Calculated properties

r2SCAN run on Au5Pd2Mg (Pbam) finished: calculated band gap = 0.00 eV
r2SCAN run on Zr4CoPt (P4/mcc) finished: calculated band gap = 0.00 eV
HSE06 run on Zn2Cu2Ca3As4 (P-3m1) finished: calculated band gap = 0.67 eV
HSE06 run on TaNb2Se4S2 (Cm) finished: calculated band gap = 0.29 eV